Computed values

hydroxylated α-Al2O3(0001), with 15.3 bridging OH per nm², band of the antisymmetric Hf-O stretch of O bonded to two Al and Hf (mixed with the bend of OH bonded to two Al; skeletal bend at Al bonded to six O; the lower in wavenumber of 2 such; one mode per cell) at the reacting site after the step O-H* + (O)2HfCl2* → (O)3HfCl* + HCl (earlier: HfCl4 binds at O-H and loses Cl as HCl, then the grafted group loses Cl as HCl to another O-H), 1.4 nm² cell; DFT (PBEsol) (remark: not checked against measurements; the product may have lower forms; less sure, as it couples to atoms that were held; rough, from few k-points); in-plane IR intensity per cell (x + y) 370 km/mol
β-gallium oxide in C2/m, Rh dopant on a Ga site (Rh_Ga), charge +1, spin 1/2, on the Ga site with 6 O at a mean 2.00 Å, about Cs symmetry, nucleus: Rh with 6 O at 1.93 to 2.03 Å, part of the defect and with the most spin; HSE06 hybrid DFT (remark: transition-metal guests' couplings missed their lab check; the orbital term is left out, and may be large); Fermi contact hyperfine coupling of ¹⁰³Rh 39.1 MHz; anisotropic ¹⁰³Rh hyperfine constant b (A∥ = a + 2b) 22.6 MHz